## Pd2Br5Cl [Amm2]
r2SCAN+rVV10 results
site moments (Pd): 0.50 μB
site moments (Cl): 0.12 μB